Calculations on ZrIr4In in F-43m, #216 with PET-OMat-S (machine-learned potential) yield a shear modulus (Hill average) of 65.61 GPa, a Young's modulus (Hill average) of 179.1 GPa, an elastic constant C11 of 285.6 GPa, an elastic constant C12 of 188.2 GPa and an elastic constant C44 of 80.09 GPa.
With SevenNet-l3i5 (machine-learned potential), we obtain for L12 FeNi3 in Pm-3m a shear modulus (Hill average) of 85.63 GPa, a Young's modulus (Hill average) of 224.3 GPa, an elastic constant C11 of 266.0 GPa, an elastic constant C12 of 161.7 GPa, an elastic constant C44 of 119.4 GPa and a Poisson's ratio (Hill average) of 0.310. Experimentally, FeNi3 (Pm-3m) has a C11 of 246 GPa (298 K), a C12 of 148 GPa (298 K) and a C44 of 124 GPa (298 K).
Calculations on Hg3S2Te in P3m1, #156 (keeping the Cd3S2Te lattice) with Stillinger-Weber (force field) yield a shear modulus (Hill average) of 17.59 GPa, a Young's modulus (Hill average) of 47.75 GPa, an elastic constant C11 of 77.14 GPa, an elastic constant C12 of 43.20 GPa, an elastic constant C13 of 42.96 GPa and an elastic constant C33 of 90.11 GPa.
With PET-MAD-S 1.6 (machine-learned potential), we obtain for B2Al3P2As3 in Imm2, #44 a shear modulus (Hill average) of 61.98 GPa, a Young's modulus (Hill average) of 151.6 GPa, a Poisson's ratio (Hill average) of 0.223, a Vickers hardness (empirical estimate) of 9.360 GPa, a longitudinal speed of sound in a polycrystal of 6.981 km/s and a transverse speed of sound in a polycrystal of 4.168 km/s.